Simulation summary

Compound; System; Theory; Remark; Result
an O vacancy in amorphous In-Ga oxide (In:Ga = 1:2); 32 sampled sites that can trap electrons, Fermi level at the conduction band minimum; DD-PBE0; "a learned potential made the glass; not checked against measurements"; "fraction of sites for which q = 0 is the stable charge state 81 %; fraction of sites for which q = +2 is the stable charge state 19 %"
bcc Mo Σ13(431)[-111] symmetric tilt GB with Ti solute; 0.99 solute atoms per nm²; r2SCAN; "this method missed its lab check; the solute's site lies off the boundary plane"; segregation energy at the most stable site, relative to the most stable site in bulk Mo (negative = bound) -0.04 eV
S segregated to the coincidence interface between Cu(111) and Al-terminated wurtzite AlN(0001); one solute atom per 0.72 nm², matched at 13:9 surface cells, rotated by 13.9°, AlN strained by -2.2% and -2.2%; r2SCAN; "not checked against measurements; an idealized interface, with no sites tried inside the AlN"; E_seg at the most favorable segregation site, relative to a substitutional site in bulk Cu (negative if bound) -1.38 eV
pair of neutral Br and Ba atoms in vacuum; lowest electronic state found; scalar-relativistic r2SCAN; -; "ΔE from the lowest to the next-lowest electronic configuration found at R = 0.35 Å 0.96 eV; ΔE from the lowest to the next-lowest electronic configuration found at R = 0.45 Å 0.76 eV; ΔE from the lowest to the next-lowest electronic configuration found at R = 0.5 Å 0.68 eV; ΔE from the lowest to the next-lowest electronic configuration found at R = 0.6 Å 0.57 eV; ΔE from the lowest to the next-lowest electronic configuration found at R = 0.7 Å 0.28 eV; ΔE from the lowest to the next-lowest electronic configuration found at R = 0.9 Å 0.81 eV"